{"formula": "tetragonal MoBaO4", "xc": "an optimally tuned hybrid (PBE-based, with a spin-orbit correction)", "theoretical excess of the least direct gap over the band gap, by the optimally tuned hybrid [eV]": 0.00}